First-principles data

## TiNb2TaC4 (P2/m), +2.4% biaxial strain in the (100) plane
GGA-PBE results
largest Ti–ligand distance in the first coordination shell: 2.232 Å
ε_zz (z normal to the (100) plane): -1.572 %

## C54 TiSi2, [100] axis strained uniaxially by +0.75%
GGA-PBE results
largest Ti–ligand distance in the first coordination shell: 2.783 Å
mean strain normal to the load axis: -0.107 %

## TiTa2Al9 (Fmmm)
GGA-PBEsol results
largest Ti–ligand distance in the first coordination shell: 2.862 Å

## ZrTiO4 (Cmmm, no. 65), [001] axis strained uniaxially by +0.75%
GGA-PBE results
largest Ti–ligand distance in the first coordination shell: 2.018 Å
mean strain normal to the load axis: -0.253 %

## KTiOTe (Pmm2, no. 25), biaxially strained by +2% in the (010) plane
GGA-PBE results
largest Ti–ligand distance in the first coordination shell: 1.956 Å
ε_zz (z normal to the (010) plane): -2.050 %

## HfTi2NiSi4 (Pm), -0.75% biaxial strain in the (100) plane
r2SCAN meta-GGA results
largest Ti–ligand distance in the first coordination shell: 2.773 Å
ε_zz (z normal to the (100) plane): 0.637 %

## WTi2SnS8 (C2/m, no. 12), [001] axis strained uniaxially by -2%
GGA-PBE results
largest Ti–ligand distance in the first coordination shell: 2.462 Å
mean strain normal to the load axis: 0.389 %

## TiNbMoSi6 (P2, no. 3), biaxially strained by +2.25% in the (001) plane
r2SCAN meta-GGA results
largest Ti–ligand distance in the first coordination shell: 2.866 Å
ε_zz (z normal to the (001) plane): -0.852 %

## TiWSi4 (Amm2, no. 38), biaxially strained by -0.8% in the (001) plane
GGA-PBE results
largest Ti–ligand distance in the first coordination shell: 2.713 Å
ε_zz (z normal to the (001) plane): 0.775 %

## TiW2 (Cmmm, no. 65), biaxially strained by -1.5% in the (001) plane
GGA-PBE results
largest Ti–ligand distance in the first coordination shell: 3.212 Å
ε_zz (z normal to the (001) plane): 1.674 %

## HfTiSi2 (Pmn21, no. 31), biaxially strained by -0.75% in the (001) plane
GGA-PBE results
largest Ti–ligand distance in the first coordination shell: 2.774 Å
ε_zz (z normal to the (001) plane): 0.402 %

## La3TiAl2O9 (Cmmm, no. 65), biaxially strained by +1.6% in the (001) plane
r2SCAN meta-GGA results
largest Ti–ligand distance in the first coordination shell: 2.023 Å
ε_zz (z normal to the (001) plane): -1.321 %

## TiSi (Cmmm, no. 65), [001] axis strained uniaxially by +2%
GGA-PBEsol results
largest Ti–ligand distance in the first coordination shell: 2.821 Å
mean strain normal to the load axis: -0.704 %

## Ti3VO8 (Cm, no. 8), biaxially strained by -0.5% in the (001) plane
GGA-PBE results
largest Ti–ligand distance in the first coordination shell: 2.100 Å
ε_zz (z normal to the (001) plane): 0.459 %

## TiCoPtAl (Pmmm, no. 47), biaxially strained by -1.6% in the (001) plane
GGA-PBE results
largest Ti–ligand distance in the first coordination shell: 2.897 Å
ε_zz (z normal to the (001) plane): 1.547 %

## WTi3Si2Ge2 (Pm, no. 6), biaxially strained by -1.2% in the (001) plane
r2SCAN meta-GGA results
largest Ti–ligand distance in the first coordination shell: 3.019 Å
ε_zz (z normal to the (001) plane): 0.894 %

## TiSiO4 (C2, no. 5), biaxially strained by -1% in the (010) plane
GGA-PBEsol results
largest Ti–ligand distance in the first coordination shell: 1.823 Å
ε_zz (z normal to the (010) plane): -0.228 %

## brookite TiO2 (Pbca, no. 61)
GGA-PBE results
largest Ti–ligand distance in the first coordination shell: 2.095 Å

## TiAlAs (Fdd2), +1.2% biaxial strain in the (001) plane
r2SCAN meta-GGA results
largest Ti–ligand distance in the first coordination shell: 2.925 Å
ε_zz (z normal to the (001) plane): -0.331 %

## ZrTi3Si8 (Amm2, no. 38)
r2SCAN meta-GGA results
largest Ti–ligand distance in the first coordination shell: 2.961 Å

## TiPtSi2 (Pmn21)
GGA-PBE results
largest Ti–ligand distance in the first coordination shell: 2.755 Å

## Hf3ZrTi2N6 (Pm, no. 6), biaxially strained by -1.5% in the (001) plane
GGA-PBE results
largest Ti–ligand distance in the first coordination shell: 2.230 Å
ε_zz (z normal to the (001) plane): 1.195 %

## HfWTi2O8 (Pm), +0.5% biaxial strain in the (001) plane
GGA-PBEsol results
largest Ti–ligand distance in the first coordination shell: 2.053 Å
ε_zz (z normal to the (001) plane): -0.645 %

## Pb3ZrTi2O9 (Pmm2, no. 25), biaxially strained by +1% in the (001) plane
GGA-PBEsol results
largest Ti–ligand distance in the first coordination shell: 2.028 Å
ε_zz (z normal to the (001) plane): -1.726 %